Y3Sc2Al2N7 (R3m) | BLYP (remark: doubtful: the gap is so narrow that the bands may be inverted) | electron band mass 0.30 m_0
SnGe3Te4 (Cm), (001) biaxial strain, ε = -1.2% | SCAN (remark: doubtful) | electron band mass 0.19 m_0
SrSnF4 (P4/nmm) | DFT-LDA | electron band mass 0.67 m_0
Zn3SSeTe (P3m1), (0001) biaxial strain, ε∥ = +1.5%, ε⊥ = 0 | GLLB-SC | electron band mass 0.12 m_0
Zr2SSe3 (C2) | LAK | electron band mass 0.97 m_0
K3TaO8 (I-42m), (001) biaxial strain, ε = -0.75% | r2SCAN meta-GGA | electron band mass 1.50 m_0
InTe, nanosheet | DFT-LDA (remark: doubtful) | electron band mass 0.13 m_0
MgCdZn2S4 (P3m1) | revPBE+D3(BJ) | electron band mass 0.20 m_0